Calculated properties

Mn diffusion along the Σ19 (331)[1-10] symmetric tilt grain boundary in fcc Cu / PBEsol (remark: the same calculation in r2SCAN missed its lab check) / ΔE_seg (reference: most stable solute site in bulk Cu, negative = segregation favored) -0.16 eV
C diffusion along the coincidence interface of Cu(111) with Si-terminated 3C-SiC(111), 13:9 heterointerface supercell, azimuthal angle 13.9°, misfit strain of -1.4% and -1.4% accommodated in SiC / RPBE (remark: the same calculation in r2SCAN missed its lab check; an idealized interface) / ΔE_seg (reference: most stable solute site in bulk Cu, negative = segregation favored) -0.43 eV